Simulation summary

monoclinic GeSi₃C₃Sn (space group C2) (under biaxial strain of +4.5% in the (001) plane) was studied in SCAN, where its strain-induced change in total energy equals 49.37 meV/atom and its average in-plane stress (σxx + σyy)/2 (tensile > 0) equals 11.99 GPa.